First-principles data

When a surface C atom (bonded to 3 H, and to N of the adsorbate; 0.5 Å above the adsorbate-free surface's top heavy atom) beside reacted NO (turned into CH3NO (with CH3 from the slab, on Si)) on am-SiO2 with a surface concentration of 4.1 Si-CH3 moieties per nm² (θ = 0.69 nm⁻²) is calculated with PBEsol ΔSCF on r²SCAN+rVV10 geometries (remark: its lab check passed, but had no case like this; one small patch, and a learned potential made the glass; other products may be lower), the E_B(C 1s) (adsorbate-free surface E_vac = 0, calibrated to one experimental line) is 290.97 eV.
We ran r²SCAN ΔSCF on r²SCAN+rVV10 geometries on a C atom (bonded to 2 C, and to 2 Rh of the surface) of intact adsorbed dicobalt hexacarbonyl tert-butylacetylene on pristine rhodium (111) substrate (θ = 1.01 nm⁻²) (remark: its lab check passed, but had no case like this; partly dissociated, with a bond stretched by over 18%; at best metastable, as a reacted form is lower) and found that its C 1s binding energy (referenced to the Fermi level, calibrated to one measured line) is 283.62 eV.
When a C atom (in C2H4; bonded to 2 H and C, and to Pt of the surface; one of 2 alike) of the adsorbed product of the step Et* → CH2=CH2* + H* (earlier: Et is adsorbed alone) on pristine platinum (111) substrate (θ = 0.94 nm⁻²) is calculated with PBEsol ΔSCF on r²SCAN+rVV10 geometries (remark: the program warned about the relaxation's electronic state; the product may have lower forms), the C 1s binding energy (referenced to the Fermi level, calibrated to one measured line) is 283.40 eV.
We ran PBEsol ΔSCF on r²SCAN+rVV10 geometries on a C atom (bonded to H and 2 C; one of 3 alike) of intact adsorbed MgCp2 on amorphous Al2O3 with 7.2 F per nm² (coverage 0.90 per nm²) (remark: its lab check passed, but had no case like this; one small patch, and a learned potential made the glass; the surface is metastable, as it has a lower form; partly dissociated, with a bond stretched by over 18%; a bond of the surface opens) and found that its E_B(C 1s) (adsorbate-free surface E_vac = 0, calibrated to one experimental line) is 290.75 eV.
When a C atom (in C12H29N3Ta; bonded to N and 3 C) of reacted Ta(NtBu)(NEt2)3 (split into C12H29N3Ta (on O and Zr) and C4H10N (on Zr)) on pristine (-111) facet of m-ZrO2 (θ = 0.56 nm⁻²) is calculated with r²SCAN ΔSCF on r²SCAN+rVV10 geometries (remark: its lab check passed, but had no case like this; other products may be lower), the E_B(C 1s) (adsorbate-free surface E_vac = 0, calibrated to one experimental line) is 291.15 eV.
When a C atom (bonded to 3 H and N; one of 8 alike) of intact adsorbed Hf(NMe2)4 on AlN(0001) slab with a mixed top termination of 75% Al–OH and 25% Al–H2O (θ = 1.00 nm⁻²) is calculated with HSE06 ΔSCF on r²SCAN+rVV10 geometries (remark: its lab check passed, but had no case like this; the slab has an unscreened polarization field; the surface is metastable, as it has a lower form; the slab's own field lowers the top's lines by roughly 0.55 eV against the substrate's; at best metastable, as a reacted form is lower), the E_B(C 1s) (adsorbate-free surface E_vac = 0, calibrated to one experimental line) is 290.31 eV.
When a C atom (bonded to 3 H and Si; C-Si 1.87 Å) of intact adsorbed SiMe2Cl2 on hydroxylated monoclinic HfO2(-111), with 2.3 terminal OH and 2.3 bridging OH per nm² (coverage 0.76 per nm²) is calculated with HSE06 ΔSCF on r²SCAN+rVV10 geometries (remark: its lab check passed, but had no case like this; partly dissociated, with a bond stretched by over 18%; at best metastable, as a reacted form is lower), the E_B(C 1s) (adsorbate-free surface E_vac = 0, calibrated to one experimental line) is 289.36 eV.
We ran r²SCAN ΔSCF on r²SCAN+rVV10 geometries on a C atom (in CH3; bonded to 3 H, and to Al of the surface) of the adsorbed product of the step AlMe3 → AlMe2* + Me* on pristine aluminum (111) substrate (θ = 0.91 nm⁻²) (remark: its lab check passed, but had no case like this; the product may have lower forms) and found that its C 1s binding energy (referenced to the Fermi level, calibrated to one measured line) is 283.09 eV.